Calculations on a C substitutional next to a C substitutional (C_Ge–C_Ge) in diamond-cubic Ge (spin state with total moment 0 μB for defect charge 0 and 1 μB for defect charge -1) with DFT (r2SCAN) (remark: the pair isn't bound at some charges; this method missed its lab check) yield a charge-state transition level (0/-) referenced to the VBM of 0.29 eV and a charge-state transition level (0/-) under the CBM of 0.16 eV.
Calculations on interstitial Mo (Mo_i) in cristobalite-like GeSe2 (I-42d) with hybrid DFT (HSE06) (remark: a lower state may be missing; less sure for a partly filled d or f shell; the host's gap may be too narrow; this method missed its lab check) yield a charge-state transition level (3+/2+) referenced to the VBM of 0.43 eV, a charge-state transition level (3+/2+) under the CBM of 2.02 eV, a charge-state transition level (2+/+) referenced to the VBM of 1.21 eV, a charge-state transition level (2+/+) under the CBM of 1.24 eV, a charge-state transition level (+/0) referenced to the VBM of 1.62 eV and a charge-state transition level (+/0) under the CBM of 0.83 eV.
With r²SCAN+rVV10 on r²SCAN geometries, we obtain for an interstitial Ge atom in sp²-bonded a-BN (average of the lowest-energy sites of the cells) (remark: not checked against measurements; the glass is a bond-switching model; the guest binds to a flaw of the glass in some cells) a charge-state transition level (2+/0) referenced to the VBM of 0.57 eV.
Calculations on As on O's site in monoclinic ZrO2 (P21/c) (on the O site with 3 Zr neighbours at a mean 2.09 Å, net spin 0 μB at charge +5 and 1 μB at charge +4, in a metastable form at charge +4) with HISS (remark: it has rearranged away from the named sites; one charge is never the lowest (negative U); this method missed its lab check) yield a charge-state transition level (5+/4+) referenced to the VBM of 3.66 eV and a charge-state transition level (5+/4+) under the CBM of 2.48 eV.